Relaxed structures from a DFT study of AlCpI2 adsorbed on Al-terminated D023-ZrAl3(110)

They can include metastable forms and reference structures, such as a clean host or a free molecule. Learned potentials proposed many of the starting structures, and made any amorphous part.

A slab (Al67C5H5I2Zr18), relaxed in rev-vdW-DF2 with the first 48 atoms held:
97
Lattice="12.1265 0 0 -0.2084 12.1247 0 0 0 25" pbc="T T F"
Al 6.063 0 6
Al 0.993 1.01 6
Al 8.05 2.021 6
Al 2.979 3.031 6
Al 10.036 4.042 6
Al 4.966 5.052 6
Al -0.104 6.062 6
Al 6.952 7.073 6
Al 1.882 8.083 6
Al 8.938 9.094 6
Al 3.869 10.104 6
Al 10.925 11.114 6
Al 3.529 0.505 7.417
Zr 10.662 1.439 7.417
Zr 5.437 2.602 7.417
Al 0.444 3.537 7.417
Al 7.502 4.546 7.417
Zr 2.508 5.481 7.417
Zr 9.41 6.644 7.417
Al 4.416 7.579 7.417
Al 11.474 8.588 7.417
Zr 6.481 9.523 7.417
Zr 1.256 10.685 7.417
Al 8.389 11.62 7.417
Al 6.063 0 8.834
Al 0.993 1.01 8.834
Al 8.05 2.021 8.834
Al 2.979 3.031 8.834
Al 10.036 4.042 8.834
Al 4.966 5.052 8.834
Al -0.104 6.062 8.834
Al 6.952 7.073 8.834
Al 1.882 8.083 8.834
Al 8.938 9.094 8.834
Al 3.869 10.104 8.834
Al 10.925 11.114 8.834
Zr 3.451 0.581 10.25
Al 10.584 1.516 10.25
Al 5.515 2.525 10.25
Zr 0.522 3.46 10.25
Zr 7.423 4.623 10.25
Al 2.43 5.558 10.25
Al 9.488 6.567 10.25
Zr 4.495 7.502 10.25
Zr 11.396 8.665 10.25
Al 6.403 9.599 10.25
Al 1.334 10.608 10.25
Zr 8.467 11.543 10.25
Al 8.047 2.03 11.56
Al 10.037 4.049 11.596
Al 12.015 6.062 11.596
Al 1.873 8.086 11.56
Al 3.871 10.107 11.582
Al 5.852 12.122 11.582
Al 1.005 1.03 11.719
Al 2.96 3.018 11.719
Al 4.974 5.059 11.712
Al 6.949 7.053 11.704
Al 8.958 9.097 11.705
Al 10.918 11.105 11.713
Zr 10.645 1.451 13.035
Zr 5.435 2.583 13.039
Zr 2.496 5.498 13.035
Zr 6.491 9.513 13.024
Zr 1.275 10.687 13.039
Zr 9.402 6.65 13.154
Al 3.455 0.576 13.42
Al 0.475 3.506 13.433
Al 7.437 4.57 13.376
Al 4.494 7.509 13.408
Al 11.449 8.651 13.374
Al 8.46 11.543 13.41
Al 8.021 1.978 14.205
Al 1.924 8.112 14.205
Al 3.89 10.114 14.226
Al 5.845 12.102 14.226
Al 10.003 3.975 14.329
Al -0.039 6.096 14.328
Al 0.987 1.034 14.541
Al 2.956 3.036 14.541
Al 4.957 5.038 14.519
Al 10.937 11.121 14.521
Al 6.911 7.046 14.589
Al 8.964 9.133 14.59
Al 9.636 6.421 15.938
H 5.678 8.383 16.677
H 7.555 10.318 16.679
C 6.731 8.237 16.913
C 7.733 9.271 16.917
I 9.432 3.842 17.087
I 0.079 6.683 17.087
C 7.315 7.061 17.391
C 8.925 8.723 17.395
H 6.808 6.113 17.565
H 9.857 9.258 17.575
C 8.712 7.317 17.659
H 9.285 6.759 18.401

A slab (Al67C5H5I2Zr18), relaxed in rev-vdW-DF2 with the first 48 atoms held:
97
Lattice="12.1265 0 0 -0.2084 12.1247 0 0 0 25" pbc="T T F"
Al 6.063 0 6
Al 0.993 1.01 6
Al 8.05 2.021 6
Al 2.979 3.031 6
Al 10.036 4.042 6
Al 4.966 5.052 6
Al -0.104 6.062 6
Al 6.952 7.073 6
Al 1.882 8.083 6
Al 8.938 9.094 6
Al 3.869 10.104 6
Al 10.925 11.114 6
Al 3.529 0.505 7.417
Zr 10.662 1.439 7.417
Zr 5.437 2.602 7.417
Al 0.444 3.537 7.417
Al 7.502 4.546 7.417
Zr 2.508 5.481 7.417
Zr 9.41 6.644 7.417
Al 4.416 7.579 7.417
Al 11.474 8.588 7.417
Zr 6.481 9.523 7.417
Zr 1.256 10.685 7.417
Al 8.389 11.62 7.417
Al 6.063 0 8.834
Al 0.993 1.01 8.834
Al 8.05 2.021 8.834
Al 2.979 3.031 8.834
Al 10.036 4.042 8.834
Al 4.966 5.052 8.834
Al -0.104 6.062 8.834
Al 6.952 7.073 8.834
Al 1.882 8.083 8.834
Al 8.938 9.094 8.834
Al 3.869 10.104 8.834
Al 10.925 11.114 8.834
Zr 3.451 0.581 10.25
Al 10.584 1.516 10.25
Al 5.515 2.525 10.25
Zr 0.522 3.46 10.25
Zr 7.423 4.623 10.25
Al 2.43 5.558 10.25
Al 9.488 6.567 10.25
Zr 4.495 7.502 10.25
Zr 11.396 8.665 10.25
Al 6.403 9.599 10.25
Al 1.334 10.608 10.25
Zr 8.467 11.543 10.25
Al 6.06 0.001 11.59
Al 8.04 2.03 11.577
Al 10.052 4.043 11.596
Al 12.019 6.053 11.595
Al 1.895 8.078 11.6
Al 3.868 10.092 11.591
Al 1.01 1.025 11.716
Al 2.965 3.016 11.719
Al 4.974 5.067 11.723
Al 6.929 7.045 11.748
Al 8.944 9.096 11.687
Al 10.931 11.117 11.676
Zr 10.639 1.455 13.033
Zr 2.494 5.481 13.048
Zr 6.476 9.527 13.036
Zr 1.271 10.68 13.021
Zr 5.431 2.601 13.056
Zr 9.434 6.623 13.093
Al 4.419 7.562 13.313
Al 3.463 0.559 13.43
Al 0.468 3.488 13.374
Al 7.424 4.604 13.382
Al 11.407 8.686 13.365
Al 8.458 11.564 13.364
Al 6.076 0 14.244
Al 8.03 2 14.22
Al 10.008 3.994 14.325
Al -0.061 6.07 14.262
Al 1.866 8.055 14.337
Al 3.914 10.123 14.326
Al 0.999 1.024 14.536
Al 2.942 3.026 14.544
Al 10.961 11.154 14.461
Al 4.964 5.109 14.553
Al 6.867 7.113 14.586
Al 8.852 9.145 14.55
Al 9.653 6.722 15.787
H 10.933 2.684 16.515
I 2.796 9.128 16.748
C 10.762 3.719 16.811
H 0.726 4.524 16.926
H 8.548 3.796 17.091
C 9.519 4.289 17.132
C 11.784 4.682 17.071
I 9.616 9.248 17.211
C 9.744 5.637 17.583
C 11.186 5.844 17.559
H 11.699 6.741 17.901
H 9.051 6.191 18.219

A slab (Al67C5H5I2Zr18), relaxed in rev-vdW-DF2 with the first 48 atoms held:
97
Lattice="12.1265 0 0 -0.2084 12.1247 0 0 0 25" pbc="T T F"
Al 6.063 0 6
Al 0.993 1.01 6
Al 8.05 2.021 6
Al 2.979 3.031 6
Al 10.036 4.042 6
Al 4.966 5.052 6
Al -0.104 6.062 6
Al 6.952 7.073 6
Al 1.882 8.083 6
Al 8.938 9.094 6
Al 3.869 10.104 6
Al 10.925 11.114 6
Al 3.529 0.505 7.417
Zr 10.662 1.439 7.417
Zr 5.437 2.602 7.417
Al 0.444 3.537 7.417
Al 7.502 4.546 7.417
Zr 2.508 5.481 7.417
Zr 9.41 6.644 7.417
Al 4.416 7.579 7.417
Al 11.474 8.588 7.417
Zr 6.481 9.523 7.417
Zr 1.256 10.685 7.417
Al 8.389 11.62 7.417
Al 6.063 0 8.834
Al 0.993 1.01 8.834
Al 8.05 2.021 8.834
Al 2.979 3.031 8.834
Al 10.036 4.042 8.834
Al 4.966 5.052 8.834
Al -0.104 6.062 8.834
Al 6.952 7.073 8.834
Al 1.882 8.083 8.834
Al 8.938 9.094 8.834
Al 3.869 10.104 8.834
Al 10.925 11.114 8.834
Zr 3.451 0.581 10.25
Al 10.584 1.516 10.25
Al 5.515 2.525 10.25
Zr 0.522 3.46 10.25
Zr 7.423 4.623 10.25
Al 2.43 5.558 10.25
Al 9.488 6.567 10.25
Zr 4.495 7.502 10.25
Zr 11.396 8.665 10.25
Al 6.403 9.599 10.25
Al 1.334 10.608 10.25
Zr 8.467 11.543 10.25
Al 8.053 2.021 11.55
Al 6.06 0.002 11.617
Al 10.03 4.035 11.611
Al -0.104 6.051 11.574
Al 1.884 8.083 11.586
Al 3.868 10.097 11.575
Al 1.001 1.031 11.716
Al 2.964 3.016 11.717
Al 4.977 5.068 11.718
Al 6.938 7.051 11.722
Al 8.938 9.09 11.695
Al 10.912 11.102 11.704
Zr 5.442 2.6 13.039
Zr 2.501 5.493 13.042
Zr 6.459 9.521 13.039
Zr 10.632 1.425 13.091
Zr 9.43 6.623 13.05
Zr 1.254 10.696 13.05
Al 3.5 0.554 13.411
Al 0.487 3.486 13.363
Al 7.457 4.614 13.438
Al 4.478 7.512 13.403
Al 11.402 8.655 13.408
Al 8.43 11.532 13.381
Al 7.978 2.047 14.169
Al -0.083 6.083 14.222
Al 1.881 8.094 14.24
Al 3.858 10.093 14.217
Al 10.084 4.062 14.373
Al 5.876 12.121 14.382
Al 1.024 1.017 14.525
Al 2.953 3.024 14.524
Al 4.973 5.063 14.536
Al 6.941 7.067 14.548
Al 8.917 9.066 14.484
Al 10.988 11.087 14.636
Al 10.021 1.273 15.868
C 6.092 0.261 16.804
H 5.025 11.712 16.839
H 5.124 2.293 16.913
C 7.22 11.989 16.938
C 6.032 1.696 16.969
H 7.586 10.964 16.964
C 8.246 1.045 17.123
C 7.307 2.173 17.153
I 10.777 3.564 17.162
H 7.592 3.211 17.316
I 11.043 11.246 17.393
H 9.002 0.983 17.923
